Simulation summary

According to CCSD(T)//ωB97X-D3(BJ), the gas-phase formation of SiClF3 and SiF(CH3)3 from SiF4 and SiCl(CH3)3 via ligand exchange (remark: not checked against measurements) has a reaction enthalpy at 298 K of 18.5 kJ/mol.
At the r2SCAN with a full core hole level, an O atom (of a hydroxyl; neighbours Ga at 1.90 Å (which has 5 O), In at 2.09 Å (6 O); H at 0.983 Å; 0.98 Å from the defect) at interstitial H (charge +1; as a hydroxyl; nearest metals Ga at 2.5 Å, Ga at 2.6 Å, Ga at 2.6 Å, Zn at 2.7 Å and In at 2.8 Å) in amorphous oxide with a metal composition of In:Ga:Zn = 2:3:1 (remark: such values missed their lab check; a learned potential made the glass) shows a shift of the onset of the O K-edge absorption (relative to the same atom without the defect) of 2.25 eV and a shift of the centroid of the O K-edge absorption (relative to the same atom without the defect) of 1.31 eV.
According to LAK on r2SCAN geometries, yttrium-doped cubic SrTiO3 (space group Pm-3m), 6.25% Sr-site substitution, 1.0×10²¹ cm⁻³ (periodically repeated neutral dopants, lattice constants fixed at the undoped r2SCAN values, no SOC) (remark: not checked against measurements; forms that distort the whole host were lower) has a Fermi level above the conduction band edge of 0.150 eV.
At the HSE06 level, Sn substituting for Si near the interface between Si4O5N2 and Si(001) (1.2 Å deep in the a-Si4O5N2 layer measured from interface 2, bonded to 1 N and 3 O) (remark: one site in one model; one charge is only metastable; includes a wider rearrangement of the stack; this method missed its lab check; includes rebonding) shows a mass-weighted displacement ΔQ between the charge states (0/-2) of 7.4 amu^½ Å.
At the PBE0-D3(BJ)/SMD//B3LYP-D4 level, the aqueous cleavage of the Si-O bond of Si(OH)2-O in the ring Si(OH)2O(SiH2O)2 (a cluster model of strained SiO2) by OH⁻ with N(CH3)4⁺ (extra explicit H2O: 3, etchant: 1 mol/L, preassociated, mechanism: associative) (remark: this method missed its lab check) shows a Gibbs energy barrier at 25 °C (largest rise from the reactants or any minimum reached first) of 59.4 kJ/mol and a log10 of the Eyring rate per bond in s⁻¹ (25 °C, 1 mol/L of preassociated etchant) of 2.4.
According to PBEsol, the point defect He(i) in zircon-type ZrSiO4 (in the lowest-lying minimum on its diffusion path) (remark: not checked against measurements) has a lowest principal value of the elastic dipole (positive if it expands the crystal) (charge 0) of 0.3 eV, a middle principal value of the elastic dipole (positive if it expands the crystal) (charge 0) of 1.9 eV and a highest principal value of the elastic dipole (positive if it expands the crystal) (charge 0) of 5.9 eV.
According to transition-state theory on RPBE//r2SCAN+rVV10, the reaction C2H5* → H* + C2H4(g) (β-hydride elimination; the group's β H atom goes to a surface Sb atom that is three or more bonds from its site) at two bonded surface atoms (In-C2H5 and bare Sb) on otherwise clean InSb(110) (1.80 nm² cell) (remark: not checked against measurements; the products lie above the transition state; this method's largest rise lies between other states) has a log10 of the rate constant of crossing the barrier in s⁻¹ (from the start of the path, 300 °C) of -1.1, a log10 of the rate constant of crossing the barrier in s⁻¹ (from the start of the path, 400 °C) of 1.0 and a log10 of the rate constant of crossing the barrier in s⁻¹ (from the start of the path, 500 °C) of 2.5.
At the PBEsol level, the band of the Ir-Si stretch of Si bonded to three C and Ir (mixed with the skeletal bend at Si bonded to three C and Ir; one mode per cell) at the reacting site before the step Cl* + SiMe3* → SiMe3Cl (earlier: SiMe3Cl dissociates at its bond to Cl) on clean Ir(111) surface (cell area 1.0 nm²) (remark: such values missed their lab check in r2SCAN+rVV10) shows a harmonic wavenumber of 301 cm-1.
According to r2SCAN-D4//ωB97X-D3(BJ), the gas-phase dissociative ionization e⁻ + Ru(NMe2) → Ru + NMe2⁺ (rearranged) + 2 e⁻ (remark: not checked against measurements; an atom's spin-orbit lowering may be too small) has a thermochemical threshold energy at 0 K of 8.29 eV.
According to RPBE on r2SCAN+rVV10 geometries, Sr single atom + V_Se(top) in free-standing 1H-MoSe2 monolayer (remark: the same calculation in r2SCAN+rVV10 missed its lab check) has a binding energy (at its deepest site, against the free atom, positive if bound) of 2.81 eV, an energy relative to the free atom (at the transition state for passing through) of 3.89 eV, an energy relative to an adatom on the pristine sheet (at its deepest site) of -2.40 eV and an energy relative to an adatom on the pristine sheet (at the transition state for passing through) of 4.30 eV.
At the r2SCAN+rVV10 level, Ta/Mo(110) (single adatom, 1.5% biaxial tensile strain) (remark: not checked against measurements) shows a hopping diffusion barrier in the easiest direction of 0.558 eV.
At the LC-ωPBE-D3(BJ)/SMD//B3LYP-D4 level, aqueous HF2⁻ attack on the Si-H bond of Si(SiH3)2(OH)-H, a cluster model of silicon, in the presence of NH4⁺ (extra explicit H2O: 3, etchant: 1 mol/L, preassociated, mechanism: associative) (remark: this method missed its lab check) shows a Gibbs energy barrier at 25 °C (largest rise from the reactants or any minimum reached first) of 74.7 kJ/mol and a log10 of the Eyring rate per bond in s⁻¹ (25 °C, 1 mol/L of preassociated etchant) of -0.3.
At the HISS level, the H(i)–O(i) center in monoclinic hafnium oxide (net spin moment: 1 μB for charge +2, 0 μB for charge +1, metastable defect configuration for charge +1) (remark: the pair isn't bound at some charges; one charge is only metastable) shows a mass-weighted displacement ΔQ between the charge states (+2/+1) of 6.23 amu^½ Å and a largest displacement of an atom between the charge states (+2/+1) of 0.84 Å.
At the BEEF-vdW on rev-vdW-DF2 geometries level, an ordered monolayer of the sulfonic acid C4H10O3S (R-SO3H → RSO3* + H*, R = butyl, H* on a surface anion) on bare RuO2(110) (3.4 molecules per nm², 2 per cell) (remark: not checked against measurements; r2SCAN+rVV10's magnetism here may be an artefact) shows a work function of the uncoated surface of 5.79 eV.
At the r2SCAN with semicore states level, an O atom (bonded to 2 In and 1 Ga at 1.85 to 2.05 Å) in amorphous In-Ga oxide (In:Ga = 1:2) (defect-free, quenched sample 3) (remark: such values missed their lab check; a learned potential made the glass) shows a quadrupole coupling C_Q of ¹⁷O of 2.59 MHz.
According to HSE06, the B(Si)–P(Si) center in sinoite (disilicon dinitride oxide) (ground-state structure at each charge state q) (remark: the pair may not be bound; not checked against measurements) has a transition level above valence band (0/-2) of 5.25 eV, a pressure coefficient of the transition level's height above the valence band (0/-2) of 24 meV/GPa and a pressure coefficient of the transition level's depth below the conduction band (0/-2) of 34 meV/GPa.
According to harmonic transition-state theory on r2SCAN+rVV10//rev-vdW-DF2, the reaction Rh(acac)(CO)2* → Rh(acac)(CO)* + CO* on Rh(211) precovered with 7.3 CO per nm² (1.78 nm² cell, acac: acetylacetonate) (remark: the same calculation in rev-vdW-DF2 missed its lab check on clean surfaces' barriers; the slab's lower magnetic state isn't used; may be too fast, as any rise to the separated fragments isn't counted) has a log10 of the forward rate constant in s⁻¹ (200 °C) of 10.9, a log10 of the forward rate constant in s⁻¹ (300 °C) of 11.3, a log10 of the forward rate constant in s⁻¹ (400 °C) of 11.5 and a log10 of the reaction probability per collision from the gas (300 °C, if the layer doesn't block it) of 0.0.
At the r2SCAN with semicore states level, an O atom (bonded to 3 In and 1 Ga at 1.86 to 2.50 Å) in amorphous In-Ga oxide (In:Ga = 3:1) (defect-free, quenched sample 7) (remark: such values missed their lab check; a learned potential made the glass; the sign means little, as η is near 1) shows a quadrupole coupling C_Q of ¹⁷O of -3.11 MHz.
According to r2SCAN+rVV10, a surface Ta atom (bonded to H and 3 N; level with the adsorbate-free surface's top heavy atom) beside reacted EtOH (split into C2H5O (on Ta) and H (on Ta)) on bare θ-TaN(0001), ending in Ta (adsorbate coverage of 1.12 per nm²) (remark: the surface is metastable, as it has a lower form; other products may be lower) has a bond length Ta-H of 1.84 Å, a shortest bond length Ta-N of 2.22 Å and a longest bond length Ta-N of 2.25 Å.
According to ωB97X-D3(BJ), the gas-phase formation of YCl2I and AlClI2 from YCl3 and AlI3 via ligand exchange has a reaction entropy at 298 K and 1 bar of 18.2 J/(mol K) and a zero-point contribution to the reaction enthalpy of 0.6 kJ/mol.
According to PBEsol on rescaled r2SCAN geometries, a free-standing 2.84 nm thick (10-10) film of Ni2Al3 (P-3m1) (25 atomic layers, both faces Al-terminated, 300 K, current along [1-210]) (remark: not checked against measurements) has a ballistic conductance per width of 19.8 G₀/nm, a ballistic conductance per cross-sectional area of 0.539 ×10¹⁵ S/m², a ratio to the bulk's ballistic conductance per area of 0.904 and a ratio to the bulk's conductivity (at the same constant relaxation time) of 0.766.
According to rev-vdW-DF2, the reaction SiH3N(CH3)2* → N(CH3)2* + SiH3* on Ru/Si-terminated CsCl-type RuSi(110) precovered with 4.1 N(CH3)2 per nm² (surface cell area 0.97 nm²) (remark: the saddle has no imaginary mode on a rigid slab; the surface itself rearranges; the layer rearranges into a higher form than its reference, and a lower one may exist; further bonds break past the saddle) has a N-Si distance in the transition state (breaking bond) of 3.02 Å, a net Bader charge on the adsorbate in the transition state of -0.45 e and a zero-point correction to the forward barrier of -0.01 eV.
According to binary-encounter-Bethe (BEB) theory on Hartree-Fock orbitals with an ωB97M-V threshold, gaseous Se(NMe2) (name: (dimethylamido)selenium) (remark: not checked against measurements) has a total electron-impact ionization cross section at 8 eV of 0.0228 Å².
According to PBEsol on HSE06 geometries, Ge on Al's site next to La on Al's site in α-Al2O3 (R-3c) (charge +2, spin 1/2, about C1 symmetry, nucleus: Ge with 6 O at 1.87 to 1.94 Å, part of the defect, 5.34 Å from the atom with the most spin) (remark: the isotropic part lacks core polarization) has an isotropic ⁷³Ge hyperfine coupling a of 0.45 MHz and an axial ⁷³Ge hyperfine coupling b (A∥ = a + 2b) of -0.02 MHz.